DFT results

According to DFT-HSE06, an O vacancy with added N near the interface of amorphous SiO2 on amorphous InGaZnO4 (model 2) (0.4 Å into the amorphous SiO2 from interface 1) (remark: one site in one model; this method missed its lab check) has a transition level above valence band of amorphous InGaZnO4 (+1/0) of 1.20 eV and a transition level above valence band of amorphous InGaZnO4 (0/-1) of 1.37 eV. At the DFT-r2SCAN level, O vacancy with added N near the amorphous Al2O3/amorphous InGaZnO4 interface (2.4 Å into the amorphous InGaZnO4 from interface 1) (remark: one site in one model; a metastable level in HSE06; the glass itself may hold the carrier; the same calculation in HSE06 missed its lab check) shows a transition level above valence band of amorphous InGaZnO4 (0/-1) of 0.87 eV. At the DFT-r2SCAN level, O_i near the a-HfO2/a-InGaZnO4 interface (1.4 Å into the amorphous InGaZnO4 from interface 1, bonded to 1 O at charge +2, bonded to 1 Ga + 3 Zn at charge -2) (remark: one site in one model; the glass itself may hold the carrier; includes a wider rearrangement of the stack; the defect moves or rebonds away from this site; the same calculation in HSE06 missed its lab check) shows a transition level above valence band of amorphous InGaZnO4 (0/-2) of 1.24 eV.